Formula & Case & Theory & Remark & Result \\
\hline
near-interface oxygen vacancy in a-HfO$_{2}$/a-InGa$_{3}$Zn$_{2}$O$_{8}$ & a-HfO$_{2}$ side, 2.0 Å from interface 1, local coordination 3 Hf + 1 Zn & HISS & one site in one model; one charge is only metastable; a charge may be bound only by the small cell; the same calculation in HSE06 missed its lab check & transition level above valence band of amorphous InGa3Zn2O8 (+1/0) 4.80 eV \\
an O vacancy with added N near the interface of amorphous Al2O3 on amorphous InGa3Zn2O8 & 0.4 Å into the amorphous Al2O3 from interface 2 & TASK & one site in one model; includes a wider rearrangement of the stack; an unsure charge correction; the same calculation in HSE06 missed its lab check & transition level above valence band of amorphous InGa3Zn2O8 (+4/+3) 0.37 eV; transition level above valence band of amorphous InGa3Zn2O8 (+4/+2) 0.73 eV \\